Simulation summary

Task: estimate the DFT-r2SCAN result for Tb2ZrSe5 (space group Pnma).
Answer: valence-band separation Ev1 − Ev2 0.13 eV

Task: estimate the r²SCAN+rVV10 result for ScLiI₄ (space group C2/m).
Answer: electron effective mass m* 1.30 m0

Task: estimate the DFT-r2SCAN result for Ga₃RhCo₂Zr₃ (space group P6̄2m).
Answer: net spin moment 0.00 μ_B/atom

Q: What does r²SCAN shifted to the HSE06 gap give for Gd₃ONS₂ (space group C2/m)?
A: The direct optical absorption onset E_onset at 1 μm⁻¹ is 3.45 eV, the computed offset of the absorption onset above the band gap is 0.42 eV, the direct optical absorption onset E_onset at 10 μm⁻¹ is 3.79 eV, the optical absorption coefficient for vertical transitions at a wavelength of 589 nm is 0.00 per μm and the photovoltaic efficiency limit of a 0.5 μm film from direct optical transitions is 1.9 %.

Q: What does DFT-r2SCAN give for Zn₃Ba₂ (space group Immm)?
A: The main component Vzz of the EFG tensor at Ba is -2.66 ×10²¹ V/m², the ηQ(Ba) is 0.20, the size of the Ba NMR quadrupolar coupling CQ is 15.2 MHz and the highest pure quadrupole resonance frequency of barium is 7.63 MHz.

Q: What does DFT-r2SCAN give for TlSr (space group Pm3̄m)?
A: The E_form is -0.52 eV per atom.

Q: What does r²SCAN+rVV10 give for BiSrRbBr₆ (space group P3̄1c)?
A: The density of states effective mass for electrons is 13 m0, the conduction band effective density of states Nc at 300 K is 1.2e+21 cm⁻³, the energy distance from the lowest conduction band to the next is 0.00 eV, the hole effective mass mh* is 18 m0, the hole DOS mass mdh is 18 m0 and the effective density of states at the valence band edge at 300 K is 1.9e+21 cm⁻³.

Q: What does DFT-r2SCAN give for Ta5NbRu4 (space group C2/m)?
A: The modulus of rigidity is 90.4 GPa, the elastic modulus (E) is 242 GPa, the transverse contraction ratio is 0.34, the mass density is 14.5 g/cc, the incompressibility K is 250 GPa and the universal anisotropy is 0.11.

Q: What does DFT-r2SCAN give for AgPt₄ (space group R3̄m)?
A: The lightness (L*) is 87, the CIELAB red-green coordinate a* is 0.00, the b* is 4 and the metric chroma C*ab is 4.

Task: estimate the DFT-r2SCAN result for CaAl2Si3O10 (space group Cc).
Answer: 3p-projected electron count per Al site in the occupied bands 0.7, mean energy of the filled aluminum 3p states measured from the valence band edge -3.63 eV, 3p-projected electron count per Si site in the occupied bands 0.9, mean energy of the filled silicon 3p states measured from the valence band edge -4.30 eV, 2p-projected electron count per O site in the occupied bands 5.2 and mean energy of the filled oxygen 2p states measured from the valence band edge -2.61 eV

Task: estimate the r²SCAN+rVV10 result for ScAgSrTe₃ (space group Pnma).
Answer: computed smallest direct gap 0.73 eV and computed E_gap with SO coupling 0.57 eV

Task: estimate the r²SCAN+U result for CoNaCs₂F₆ (space group C2/m).
Answer: bulk-to-shear modulus ratio 2.36, longitudinal speed of sound 3.68 km/s, vt 1.91 km/s, mean sound velocity vm 2.14 km/s, Debye characteristic temperature 248 K and minimum lattice thermal conductivity 0.63 W/m·K